Calculated properties

With PBE, we obtain for Lu₄NH₄ (P-3m1) (wavelength: 633, thickness: 10) a smallest eigenvalue of the plasma frequency tensor of 0.86 eV, a R at 633 nm of 31 %, a localized surface plasmon resonance quality factor −ε1/ε2 at 633 nm of 0.00, a CIE 1976 lightness (L*) of 59, an a* (+ red, − green) of 9 and a yellowness (b*) of -5.
Calculations on HoCoPd₆ (Fm-3m) with a learned potential, quasi-harmonic to first order, on a structure that the potential relaxed and DFT didn't yield a direction-averaged linear CTE at 300 K (MLIP) of 12.6 ppm/°C, a mean linear thermal expansion coefficient from 300 to 1000 K predicted by a machine-learning potential of 12.9 ppm/°C, a mean Grüneisen constant at 300 K using a machine-learned force field of 2.29, a (∂P/∂T)_V at 300 K from a machine-learned interatomic potential of 5.93 MPa/K, a MLIP-predicted coefficient of thermal expansion αa at 300 K of 12.6 ppm/°C and an αb (300 K, MLIP) of 12.6 ppm/°C.
Calculations on SnClF (Aem2) with r2SCAN yield a pressure dependence of the mean index of refraction d⟨n⟩/dP of 112.56 10⁻³ per GPa, a maximum stress-optic coefficient of 64.67 per TPa, a maximum M2 (longitudinal acoustic mode) of 272.9 10⁻¹⁵ s³/kg and a max. Brillouin FOM (n⁷p²/ρv) of 1913.1 10⁻⁹ m² s/kg.
Calculations on LiCaAs (Pnma) with HSE06 yield a calculated Eg of 1.8 eV.